Computed values

| crystal | system | method | remark | ETS − EIS without zero-point energy [eV] |
|---|---|---|---|---|
| outward migration of F at the CsCl-structured RuSi(110) surface with mixed Ru/Si termination | the most weakly bound atom of an adsorbed layer of 9.6 F atoms/nm² (7 per cell), with the others left on the surface, from its most stable site 2.15 to 4.3 Å deep to that up to 2.15 Å deep | BEEF-vdW on rescaled rev-vdW-DF2 geometries | not checked against measurements; the saddle leads to a state with a displaced host atom; not the effective barrier, as the route passes a lower minimum that would trap the atom | 0.31 |